According to r2SCAN+rVV10, the reaction Ru(tmm)(CO)3 → Ru(tmm)(CO)2* + CO* (Ru(tmm)(CO)3 = tricarbonyl(trimethylenemethane)ruthenium) at a full inhibitor layer of 2,2,6,6-tetramethyl-3,5-heptanedione (enol) (bound by Hthd → C11H19O2* + ½ H2; 1.3 per nm²), less one molecule per cell, on pristine Cu(111) (supercell area of 1.48 nm²) (remark: an unconfirmed saddle; the inhibitors move aside, over an unknown barrier) has a reacting Ru-C distance at the transition state of 2.61 Å and a reacting C-Cu distance at the transition state of 1.88 Å.
According to ωB97X-D3(BJ), gas-phase ligand exchange between HfF4 and SiH2Cl2 to form HfHF3 and SiHCl2F has a singlet TS entropy with respect to the isolated reactants (step 1 of 2, 298 K, 1 bar) of -168.1 J/(mol K) and a ΔE_ZPE (separated reactants → transition state of singlet step 1 of 2) of 4.8 kJ/mol.
At the r2SCAN level, one impact of a neutral 25 eV Ar atom on pristine W(110) (incident along the normal, on a line that passes 0.87 Å from W at the top and 0.84 Å from W 2.1 Å below the top, slab at 0 K, at the moment of the greatest force on the projectile) (remark: not checked against measurements; one trajectory, not a mean) shows a potential energy with respect to the substrate at rest and the projectile at infinite separation of 16.57 eV.
According to harmonic transition-state theory on r2SCAN+rVV10//rev-vdW-DF2, the reaction HCN* → CH* + N* on Si-terminated Mo5Si3(110) (remark: the same calculation in rev-vdW-DF2 missed its lab check on barriers) has a log10(kf/s⁻¹) at 200 °C of 4.0, a log10(kf/s⁻¹) at 300 °C of 5.5, a log10(kf/s⁻¹) at 400 °C of 6.7, a log10 kb (s⁻¹ per site, unit coverages) at 300 °C of -1.9 and a base-10 logarithm of the reactive sticking coefficient at 300 °C of 0.0.
At the PBEsol on r2SCAN geometries level, the recoil ejection of GeH from the surface of Ge(110), with one H on each top Ge atom (kick along the outward normal to the group GeH as a whole, which has 3 Ge-Ge bonds to the surface and whose Ge lies 1.26 Å below the highest atom, 1.36 nm² cell at 0 K) (remark: the same calculation in r2SCAN missed its lab check on differences between elements' cohesive energies) shows a frozen-fragment dissociation energy for loss of neutral GeH of 6.11 eV.
At the r2SCAN ΔSCF level, an In atom (neighbours O at 2.04, 2.05, 2.05 and 2.16 Å; nearest metal Zn at 3.21 Å; 2.32 Å from the defect) at an O vacancy (charge +2; the missing O was bonded to 3 In and 1 Ga; nearest metals Ga at 2.1 Å, In at 2.3 Å, In at 2.6 Å, In at 2.6 Å and Ga at 3.3 Å) in InGaZnO4 (amorphous, low density, 5.53 g/cm³) (remark: not checked against measurements; a learned potential made the glass; includes a lasting rearrangement of the glass; without the cell's charged background, about 0.2 eV higher per unit of positive charge) shows an indium 3d core-level binding energy minus its mean value in the film without defects of 0.63 eV.
According to r2SCAN+rVV10, hydroxylated bixbyite Y2O3(111) (3.1 bridging OH/nm²) after adsorption of 4.1 HF/nm² (cell area 1.94 nm²) has a mean net atomic charge (Bader) before modification, surface O that gains 1 added H neighbours of -1.47 e, a post-modification mean Bader charge of surface O bound to 1 added H of -1.36 e, an average backbond length to Y before the modification for surface O bound to 1 of the added H (intact backbonds only) of 2.225 Å and an average backbond length to Y after the modification for surface O bound to 1 of the added H (intact backbonds only) of 2.470 Å.
According to RPBE//rev-vdW-DF2, the dissociation of adsorbed NH2NH into adsorbed NHNH and H on Mo(321) has an activation barrier relative to the adsorbed reactant of 0.94 eV.
According to r2SCAN + Boltzmann transport with a constant mean free path, CaZn2Si2 in I4/mmm (r2SCAN structure) (remark: not checked against measurements) has a three-axis average of the transverse orbital MR at a field-mean free path product of 100 T nm of 3.1 %, a three-axis average of the transverse orbital MR at a field-mean free path product of 1000 T nm of 73 %, a longitudinal orbital magnetoresistance Δρ/ρ at Bℓ = 100 T nm, averaged over three axes of 1.7 % and a longitudinal orbital magnetoresistance Δρ/ρ at Bℓ = 1000 T nm, averaged over three axes of 25 %.
At the ωB97X-D3(BJ) level, gaseous Zr(NH2)2(NMe2)2⁺ (doublet, cation of: diamidobis(dimethylamido)zirconium) shows a minimum Zr–N distance between central atom and ligand of 1.989 Å, a maximum Zr–N distance (central atom to ligand) of 2.253 Å, a minimum N-Zr-N angle of 96 degrees and a widest N–Zr–N angle of 117 degrees.
At the r2SCAN+rVV10 on r2SCAN geometries level, an excess Sr atom dissolved in fluorosilicate glass (SiOF) at 7% F (charge state +2, EF at midgap, averaged over the lowest-energy site of each cell) (remark: not checked against measurements; the glass is a bond-switching model) shows a solution energy relative to bulk Sr of -2.67 eV and a dissolution energy with respect to a free Sr atom of -4.64 eV.
At the detailed balance with unit sticking on optB88-vdW//rev-vdW-DF2 level, Al(N(CH3)2)2Cp adsorbed on Al-terminated γ-TiAl(110) (remark: the same calculation in rev-vdW-DF2 missed its lab check on binding energies) shows a log10(k_des/s⁻¹) at 200 °C of -6.6, a log10(k_des/s⁻¹) at 300 °C of -1.8 and a log10(k_des/s⁻¹) at 400 °C of 1.5.